With ωB97X-D3(BJ), we obtain for gaseous In(CH3)2I a permanent electric dipole moment (μ) of 3.48 D.
With scalar-relativistic r2SCAN, we obtain for an isolated Cl⁰–Au⁰ atom pair (lowest electronic state found) an ε_HOMO(R = 1.3 Å) of -6.15 eV, an ε_HOMO(R = 1.4 Å) of -6.14 eV, an ε_HOMO(R = 1.5 Å) of -6.20 eV, an ε_HOMO(R = 1.6 Å) of -6.31 eV, an ε_HOMO(R = 1.8 Å) of -6.58 eV and an ε_HOMO(R = 2 Å) of -6.81 eV.
Calculations on the elementary step SiCl3OCH(CH3)2* → SiCl2OCH(CH3)2* + Cl* over the silicon-terminated (021) facet of C49-phase TiSi2 (axis convention a < c < b) with r2SCAN+rVV10//rev-vdW-DF2 (remark: the same calculation in rev-vdW-DF2 missed its lab check; the saddle is mainly another motion than the bond's breaking) yield an activation energy from the adsorbed reactant of 0.73 eV and an E_TS − E(gas-phase reactant) of 0.18 eV.
With r2SCAN on HSE06 geometries, we obtain for the Zn-Cu pair (Zn_{Si}–Cu_{i}) in diamond cubic elemental silicon in Fd-3m, #227 (charge +1, spin 1, about C3v symmetry, nucleus: Si with 4 Si at 2.35 to 2.38 Å and 1 Cu at 2.55 Å, 2.35 Å from the atom with the most spin, mean of 3 alike) (remark: the ground state is unsure; probably depends on the cell's size) a Voronoi spin population of the atom of 0.009 electrons.
Calculations on the reaction 3 MoO2Br2(g) → Mo(s) + 2 MoOBr3(g) + 2 O2(g) with r2SCAN+rVV10//rev-vdW-DF2 (remark: this method missed its lab check, putting depositions too far uphill) yield an electronic energy change of the reaction, ΔE of 9.80 eV, a Δ_rG at 200 °C, p_i = 1 bar for every gas of 8.89 eV, a Δ_rG at 300 °C, p_i = 1 bar for every gas of 8.70 eV and a Δ_rG at 400 °C, p_i = 1 bar for every gas of 8.52 eV.
With LAK on r2SCAN geometries, we obtain for an O atom (bonded to 1 Ga and 2 Zn at 1.82 to 1.98 Å) in amorphous GaZnO_x (Ga/Zn = 1/2) (defect-free, quenched sample 2) (remark: such values missed their lab check; a learned potential made the glass) a ¹⁷O quadrupole coupling constant (C_Q) of 4.26 MHz.
Calculations on CHCHCHCHCHO(ads) → CHCHCHCHCO(ads) + H(ads) on the Rh(111) surface with r2SCAN+rVV10//rev-vdW-DF2 (remark: not checked against measurements; the slab's lower magnetic state isn't used) yield a ΔE_r (each adsorbed species calculated separately) of -0.47 eV.
With RPBE//r2SCAN+rVV10, we obtain for the reaction 1/2 N2(g) → N(surface) on clean Cu(100) surface after uptake of 15.8 N atoms/nm² (1.01 nm² cell) (remark: r2SCAN+rVV10 missed its lab check; a rebuilt layer, which a real surface needn't reach) an average reaction energy from zero to this coverage of 1.34 eV and a mean energy change of the reaction on going from 11.8 nm⁻² to this coverage of 1.10 eV.
With ωB97M-V//ωB97X-D3(BJ), we obtain for the gas-phase dissociative ionization e⁻ + n-C4F9 → C2F5⁺ + C2F4 + 2 e⁻ (parent molecule: nonafluorobutyl radical) (remark: not checked against measurements) a thermodynamic energy threshold E_thr at 0 K of 10.71 eV.
With hybrid DFT (HSE06), we obtain for Y on Si's site in zinc-blende SiGe in F-43m (an ordered alloy, in its lowest form at each charge) (remark: not checked against measurements) a relaxation volume of the defect with charge -1, electron chemical potential at the VBM of 12.7 Å^3, a relaxation volume in charge state -1 with the Fermi level at the conduction band minimum of 15.5 Å^3, a formation energy shift per percent of tensile biaxial (001) strain, q = -1, at E_F = E_V of -87 meV/%, a strain derivative of the defect formation energy for uniaxial stress along [110] (tensile strain positive), charge state -1, E_F at the VBM, minimum over defect orientations of -59 meV/% and a maximum strain derivative of the defect formation energy over orientations, uniaxial tension along [110], charge state -1, Fermi level at the VBM of -25 meV/%.
Calculations on perovskite-type SrTiO3 in which yttrium replaces 1 of the titanium atoms and fluorine replaces 1 of the oxygen atoms in 8 formula units (lowest arrangement found, stress-free, space group P1, pseudocubic axes a ≤ b ≤ c) with r2SCAN+rVV10 (remark: not checked against measurements; the cell is polar, so this may be a frozen ferroelectric's response; omits the quantum motion that keeps real SrTiO3 non-polar; includes local shifts around the defects) yield a point-charge polarization with formal ionic charges of 19.2 μC cm⁻².
Calculations on an O vacancy with added H near the interface of amorphous HfO2 on amorphous InGa3Zn2O8 (5.8 Å into the amorphous HfO2 from interface 1) with DFT (r2SCAN) (remark: one site in one model; a lower structure may be missing; the passivant doesn't stay bonded at the defect; not checked against measurements) yield a ΔE of the passivation reaction with H2 molecules as reference, E_F = midgap of a-InGa3Zn2O8 (ΔE < 0 exothermic) of -1.66 eV.
With transition-state theory on CCSD(T)//PBE0-D3(BJ), we obtain for the gas-phase reaction Se(OMe)2 + NH3 → Se(NH2)(OMe) + MeOH (remark: not checked against measurements; the barrier from the reactants' complex may be much higher) a common logarithm of the pseudo-unimolecular rate constant in s⁻¹ at 200 °C with the co-reactant at 100 Pa of -13.3, a common logarithm of the pseudo-unimolecular rate constant in s⁻¹ at 300 °C with the co-reactant at 100 Pa of -10.5 and a common logarithm of the pseudo-unimolecular rate constant in s⁻¹ at 400 °C with the co-reactant at 100 Pa of -8.6.
Calculations on the gas-phase dissociative electron attachment e⁻ + Nb(O)Me → NbMe + O⁻ with ωB97M-V//ωB97X-D3(BJ) (remark: not checked against measurements; unsure, as CCSD(T) disagrees) yield a thermodynamic energy threshold E_thr at 0 K of 6.01 eV.
With DFT (r2SCAN), we obtain for an O atom (bonded to 2 In and 1 Zn; to 1 In, 1 Ga and 1 Zn without the defect; 2.52 Å from the defect) at an O vacancy holding one H (charge -1; as H on metal; the missing O was bonded to 1 In, 1 Ga and 1 Zn; nearest metals Zn at 1.8 Å, In at 1.8 Å, In at 2.8 Å, In at 2.9 Å and Ga at 3.1 Å) in amorphous In-Ga-Zn oxide (In:Ga:Zn = 4:2:3) (remark: not checked against measurements; a learned potential made the glass; metals trap two of the electrons, and in HSE06 such forms are almost never as stable as charge +1; without the cell's charged background, about 0.2 eV higher per unit of positive charge; with the core hole its sign may differ) an initial-state O 1s core-level shift (CLS) from the mean O binding energy in the defect-free film of -0.46 eV and an O 1s binding energy shift without final-state effects, relative to the same atom in the absence of the defect of -0.51 eV.
Calculations on the gas-phase dissociation MoO2Cl2(SMe2)⁺ (rearranged) → MoO2Cl(SMe2)⁺ + Cl with ωB97M-V//ωB97X-D3(BJ) (remark: not checked against measurements) yield a 0 K dissociation energy of 2.34 eV.
With scalar-relativistic r2SCAN, we obtain for an isolated pair of neutral Ca and Ba atoms (lowest electronic state found, classical scattering by the repulsive part of the potential, by centre-of-mass energy) (remark: not checked against measurements) a σ_m at 100 eV of 5.09 Å² and a σ_m at 300 eV of 2.98 Å².
With r2SCAN on r2SCAN+rVV10 geometries, we obtain for a Ga atom (bonded to 3 C, and to N of the surface) of intact adsorbed GaMe3 on pristine TiN(100) (coverage 0.86 per nm²) (remark: the hole is probably overscreened in this small cell) a final-state Bader charge of Ga, including the core-hole charge of 1.54 e and an adsorbate Bader electron gain in the core-hole state (overstates charge transfer) of 0.44.
Calculations on LaCu2Sn2 in P4/nmm, #129 (r2SCAN structure) with DFT-PBEsol yield a ballistic conductance per unit area across the (001) plane of 0.337 ×10¹⁵ S/m², a ballistic conductance per unit area across the (100) plane of 0.477 ×10¹⁵ S/m², a ballistic conductance per unit area across the (110) plane of 0.458 ×10¹⁵ S/m², a ballistic conductance per unit area across the (101) plane of 0.467 ×10¹⁵ S/m² and a ballistic conductance per unit area across the (111) plane of 0.454 ×10¹⁵ S/m².
With DFT-PBEsol, we obtain for Al at the coincidence-lattice interface between Ir(111) and Si-terminated 3C-SiC(111) (one solute atom per 0.77 nm², matched at 4:3 surface cells, rotated by 30°, SiC strained by 1.9% and 1.9%) (remark: not checked against measurements; an idealized interface, with no sites tried inside the SiC) a min E_seg vs. substitutional solute in bulk Ir (E_seg < 0: segregation favored) of -0.29 eV.
With DFT-PBEsol, we obtain for anatase TiO2 with 5 Ti replaced by Sn in a supercell of 8 formula units (one quasi-random cell, stress-free, space group P2, the ideal anatase cell's axes a ≤ b, single domain at 0 K and fixed strain) (remark: the same calculation in r2SCAN+rVV10 missed its lab check) a b-axis large-signal dielectric constant κ for a ±1 MV/cm field swing of 16.8, a P(1 MV/cm) − P(0) along b of 1.40 μC cm⁻² and an energy-storage density W at E = 1 MV/cm (E ∥ b) of 0.70 J/cm³.
Calculations on the C-Sb pair (C_{Ge}–Sb_{Ge}) in diamond-cubic germanium in Fd-3m, #227 (at the measured lattice, charge +1, atom: C with 3 Ge at 2.10 Å and 1 Sb at 2.27 Å, part of the defect) with DFT (r2SCAN) yield a ground-state q_Bader(C) of -1.15 e.
With r2SCAN+rVV10 + transition-state theory with a kT/h prefactor, we obtain for a regular Si-O bond near the interface of Si4O5N2 on Si(001) (0.7 Å into the Si from interface 1, total charge 0, reaction: Si-O + H2 → Si-H + H-O) (remark: one path at one site in one model; not checked against measurements) a common logarithm of the forward rate coefficient in s⁻¹, with zero-point correction, at 125 °C of -2.4, a common logarithm of the forward rate coefficient in s⁻¹, with zero-point correction, at 400 °C of 4.1, a log10 k_r (s⁻¹, ZPE-corrected, T = 125 °C) of -1.0 and a log10 k_r (s⁻¹, ZPE-corrected, T = 400 °C) of 4.9.
Calculations on the band of the Si-O stretch of OH bonded to Si (mixed with the motion of the slab's own bonds; one mode per cell) at the reacting site after the step O-HfCl3* + H2S → O-HfCl2(SH)* + HCl (earlier: HfCl4 binds at O-H and loses Cl as HCl) on hydroxylated (101) face of α-cristobalite SiO2 with 4.9 OH nm⁻² present as single silanols (1.6 nm² cell) with DFT-PBEsol (remark: such values missed their lab check in r2SCAN+rVV10; the product may have lower forms) yield a band position (harmonic approximation) of 935 cm-1.